{"compound": "single interstitial Ca atom in a-La₂Si₂O₇", "system": "charge +2, mean over cells", "method": "HSE06 on r2SCAN geometries", "remark": "not checked against measurements; a learned potential made the glass", "effective migration barrier over 10 Å, measured from the lowest site [eV]": 2.18}
{"compound": "InAs(110) at zero adsorbate coverage", "system": "etch step *AsH2 + *AsH → *As + AsH3(g) (AsH3 forming from AsH2 and a neighbouring AsH; once the site has reacted with 3 HBr), 1.57 nm² cell", "method": "r2SCAN+rVV10", "remark": "not checked against measurements; the initial surface may have a lower form", "ΔE_rxn (to separated products) [eV]": 0.71, "reaction energy excluding product desorption [eV]": 0.82}
{"compound": "sapphire (alumina)", "system": "germanium–zinc complex (GeAl–ZnAl), charge +1, spin 1/2, about C1 symmetry, nucleus: Al with 6 O at 1.85 to 1.95 Å, 1.86 Å from the atom with the most spin", "method": "HSE06", "²⁷Al nuclear quadrupole coupling constant (NQCC) [MHz]": -1.89, "asymmetry parameter η": 0.74, "integrated spin magnetization in the atom's Voronoi volume [electrons]": -0.003, "s contribution to the site's PAW-sphere spin magnetisation [electrons]": -0.001, "site-projected net spin of p character (PAW sphere) [electrons]": -0.001, "d-orbital spin population in the atom's PAW sphere [electrons]": -0.001}
{"compound": "the gas-phase protolysis GeH2(OCH3)2 + CH3OH → GeH(OCH3)3 + H2", "method": "PBE0-D3(BJ)//ωB97X-D3(BJ)", "reaction enthalpy ΔHr (298 K) [kJ mol⁻¹]": -30.5}